Simulation summary

Calculations on an unsupported 8-cation-layer (011) slab cleaved from ferroelectric o-HfO2 (Pca21) (polar axis ∥ c, surface O-to-F exchange (2 F per O) at a coverage of 3 exchanged O per 37 Å² on each face) with r2SCAN on r2SCAN+rVV10 geometries (remark: not checked against measurements) yield a ΔE_bulk of the parent phase relative to the m-phase (P21/c) of 61.7 meV per cation and an E_vac at the face with positive polarisation charge referenced to E_vac at the face with negative polarisation charge of -1.15 eV.